Simulation summary

[MS2] ordered NiGe0.5Si0.5 [P2_1/m]: density of states within about 0.2 eV of the Fermi energy = 0.281 states/eV per atom
[r2SCAN+SOC] lead germanide PbGe7 [Pmm2]: density of states within about 0.2 eV of the Fermi energy = 0.064 states/eV per atom